Al2CS (space group P-3m1), B on C's site / the study of a defect (r2SCAN+rVV10, against HSE06's band edges) / defect formation energy at mid-gap under the most favorable growth conditions: 1.35 eV
Be4Si3C5 (space group I-4m2), interstitial H / the study of a defect (r2SCAN, against HSE06's band edges) / defect formation energy at mid-gap under the most favorable growth conditions: 1.47 eV
BaYAgSe3 (barium yttrium silver selenide) (space group Cmcm, orthorhombic), H interstitial / the study of a defect (r2SCAN, against HSE06's band edges) / defect formation energy at mid-gap under the most favorable growth conditions: 1.85 eV / defect formation energy of interstitial hydrogen in the +1 charge state for E_F at the top of the valence band: 0.80 eV
PdCs4Te2Br2 (space group Cmmm, orthorhombic), H interstitial / the study of a defect (r2SCAN+rVV10, against HSE06's band edges) / defect formation energy at mid-gap under the most favorable growth conditions: 1.67 eV